{"compound": "Al(Me-amd) adsorbed on Al-terminated θ-CuAl2(001) precovered with 10.9 Al per nm²", "system": "1.46 nm² cell, Me-amd: N,N'-dimethylacetamidinate", "method": "rev-vdW-DF2", "remark": "this method missed its lab check on clean surfaces; the surface itself rearranges", "formation energy (against Al(s), CH4(g), NH3(g) and H2(g)) [eV]": 2.46, "change in adsorption energy from the clean surface (positive if weaker) [eV]": -0.27}
{"compound": "interstitial F in amorphous In-Ga-Zn oxide (In:Ga:Zn = 2:2:1)", "system": "at a site where it rests at charge -1 as a fluoride ion, with F bonded to Zn at 2.01 Å, In at 2.24 Å, In at 2.27 Å, Fermi level at the conduction band minimum, against ½F2", "method": "DD-PBE0", "remark": "a learned potential made the glass; not checked against measurements; one site in one model", "formation energy (charge -1) [eV]": -4.25}